First-principles data

Ba2SrS3 (Immm) by r2SCAN+rVV10 -> electron density-of-states effective mass 0.88 m₀, NC (300 K) 2.1e+19 cm⁻³, energy distance from the lowest conduction band to the next 0.63 eV, mh* 0.92 m₀, valence band DOS mass 2.3 m₀, 300 K effective density of valence-band states NV 8.9e+19 cm⁻³
Sb₂P₅O₁₆ (Pc, No. 7) by r2SCAN -> occupation n_2p per O atom 4.9, occupied O 2p band center relative to the valence band maximum -4.51 eV
Pt₆InSn (P4/mmm, No. 123) by r2SCAN -> volume 16.2 A^3/atom
Lu₂(SO₄)₃ (R-3c, No. 167) by r2SCAN -> electron density-of-states effective mass 0.57 m₀, NC (300 K) 1.1e+19 cm⁻³, energy distance from the lowest conduction band to the next 0.37 eV, mh* 11 m₀, valence band DOS mass 9.5 m₀, 300 K effective density of valence-band states NV 7.3e+20 cm⁻³
CaYIn₆ (P4/mmm, No. 123) by r2SCAN -> occupation n_4d per Y atom 2.3, centroid of the occupied Y 4d PDOS (EF = 0) -2.21 eV, occupation n_5s per In atom 1.2, centroid of the occupied In 5s PDOS (EF = 0) -5.34 eV, occupation n_5p per In atom 2.1, centroid of the occupied In 5p PDOS (EF = 0) -2.95 eV
Ti₂PtAs₂ (P6₃/mmc, No. 194) by r2SCAN -> g(EF) 0.34 per eV per atom
Sr₂N₂F (C2/c, No. 15) by r2SCAN -> bulk modulus B 56 GPa
CuAg₄Au₄ (I4/mmm, No. 139) by r2SCAN -> λ at the reflectance dip 390 nm, reflectance at the local minimum of the reflection spectrum 38 %
Bi2Mo3O10(TeO3)2 (C2/c) by r2SCAN -> single-crystal elastic constant C46 11.6 GPa
AcPd₂F₈ (Immm, No. 71) by r2SCAN -> volume 14.7 A^3/atom
Ti₂NbBi (P4/mmm, No. 123) by r2SCAN -> bulk modulus B 126 GPa
Y₃MgCo₂ (P4/mmm, No. 123) by r2SCAN -> Drude plasma energy ħΩ_p 3.62 eV, RMS Fermi velocity 5.10 ×10⁵ m/s, electrical resistivity times electron MFP 21.0 ×10⁻¹⁶ Ω m², minimum plasma frequency 3.21 eV, plasma frequency along the direction where it is highest 3.81 eV, resistivity–mean free path product along the best axis 18.8 ×10⁻¹⁶ Ω m²
CeZnGeO (P4/nmm, No. 129) by r2SCAN -> average partial charge on cerium by Bader partitioning 2.00 e, average partial charge on zinc by Bader partitioning 0.17 e, average partial charge on germanium by Bader partitioning -0.89 e, average partial charge on oxygen by Bader partitioning -1.28 e
LaInGe (Cmcm) by r2SCAN -> calculated energy gap 0.00 eV
MgZr₅ (P-62m, No. 189) by r2SCAN -> occupation n_4d per Zr atom 3.2, centroid of the occupied Zr 4d PDOS (EF = 0) -1.22 eV
In₃UBr₂Cl₆ (C2/m, No. 12) by HSE06 -> calculated direct band gap 0.82 eV
AgPdF₅ (Immm, No. 71) by r2SCAN -> occupation n_4d per Ag atom 9.5, centroid of the occupied Ag 4d PDOS (EF = 0) -1.78 eV, occupation n_4d per Pd atom 7.7, centroid of the occupied Pd 4d PDOS (EF = 0) -3.35 eV, occupation n_2p per F atom 5.6, centroid of the occupied F 2p PDOS (EF = 0) -3.79 eV
PdSnF₆ (R-3, No. 148) by r2SCAN shifted to the HSE06 gap -> no(589 nm) 1.57, refractive index n in the crystallographic c direction at λ = 589 nm 1.59
Sc5CoRh2 (Pbam) by r2SCAN -> net magnetization 0.00 μB/atom
FrSbCl₄ (C2/m, No. 12) by r2SCAN+rVV10 shifted to the HSE06 gap -> 589 nm refractive index for polarization 55° off the c-axis 1.91, refractive index for 589 nm light polarised at an angle of 30° to the a-axis 2.04, refractive index at 589 nm for light polarized along b 2.06
Ag₃Sn (Pm-3m, No. 221) by r2SCAN -> Vzz(Ag) -1.88 ×10²¹ V/m², (Vxx − Vyy)/Vzz at the Ag site 0.00, Vzz(Sn) 0.00 ×10²¹ V/m²
PtSbTe₄ (P2/m, No. 10) by r2SCAN+rVV10 -> interband contribution to ε2 at 0.5 eV 49, interband contribution to ε2 at 0.75 eV 38, interband contribution to ε2 at 1 eV 43, interband contribution to ε2 at 1.25 eV 38, interband contribution to ε2 at 1.5 eV 36, interband contribution to ε2 at 2 eV 32
Zr₃SnO (Cmcm, No. 63) by r2SCAN -> shear elastic modulus 53.5 GPa, Young's modulus (Y) 143 GPa, Poisson's ratio 0.34, mass density 7.45 g/cm^3, hydrostatic bulk modulus 144 GPa, universal anisotropy index A^U 1.5
RhIrZnSi (F-43m, No. 216) by r2SCAN -> volume 12.9 A^3/atom